DFT results

When F on O's site in amorphous InGaZnO4 (at an O site originally bonded to Ga at 1.84 Å, Zn at 1.96 Å, In at 2.19 Å) is calculated with HSE06 (remark: a learned potential made the glass; not checked against measurements; one site in one model), the V_O filling energy per ½F2 (charge 0 vacant, +1 occupied, εF at the CBM, negative if energy is released) is -4.87 eV and the V_O filling energy per ½F2 (charge +2 vacant, +1 occupied, εF at the CBM, negative if energy is released) is -4.22 eV.